DFT results

formula  symmetry  case  functional  remark  result
Li14P2N6O3  P-3  neutral N vacancy, 25-atom cell  PBEsol+D3(BJ)  -  total spin magnetic moment of the cell 1 μB; maximum site-projected spin moment 0.050 μB
rhombohedral RbAuF6  R-3  neutral native F interstitial, 24-atom supercell  DFT-PBEsol  -  total spin magnetic moment of the cell 1 μB; maximum site-projected spin moment 0.502 μB
rhombohedral SrCoGe2  R-3m  neutral vacant Ge site, 32-atom supercell  DFT-r2SCAN  doubtful  total spin magnetic moment of the cell 7.591 μB
trigonal BaPb2S3  P-3m1  neutral Pb on the S site (next to 6 Pb), 24-atom supercell  HLE17  -  total spin magnetic moment of the cell 1.994 μB; maximum site-projected spin moment 0.492 μB
hexagonal CaPd12  P6/mmm  Ni substituting for Pd (10-fold site), 1 out of 36  HISS  doubtful  total spin magnetic moment of the cell 12.51 μB
orthorhombic BaS3  Aea2  Bi substituting for S (5-fold site), 1 out of 24  DFT-r2SCAN  -  total spin magnetic moment of the cell 1 μB; maximum site-projected spin moment 0.216 μB
MoO3-II  P21/m  Si substituting for Mo, 1 in 8  optB86b-vdW  -  total spin magnetic moment of the cell 2 μB; maximum site-projected spin moment 0.960 μB
rhombohedral AgCuF6  R-3  Au substituting for Cu, 1 out of 4  DFT-r2SCAN  -  total spin magnetic moment of the cell 2 μB
UOTe  P4/nmm  neutral U vacancy, 24-atom cell  DFT-r2SCAN  -  total spin magnetic moment of the cell 10.58 μB; maximum site-projected spin moment 1.784 μB
rhombohedral ordered Cd0.625Zn0.375S0.75Te0.25  R3m  neutral vacant S site (site 5 of 6), 48-atom supercell  r2SCAN+D3(BJ)  -  total spin magnetic moment of the cell 0.000 μB; maximum site-projected spin moment 0.000 μB
tetragonal Ag2MnI4  P-42m  Cu substituting for Mn, 1 out of 4  r2SCAN+D3(BJ)  doubtful: the moment doesn't fit the electron count, so bands are partly filled on this k-mesh  total spin magnetic moment of the cell 15.49 μB; maximum site-projected spin moment 4.513 μB
RbKLi2Se2  P4mm  As substituting for Se (site 2 of 2), 1 in 8  HSE12  -  total spin magnetic moment of the cell 1 μB; maximum site-projected spin moment 0.458 μB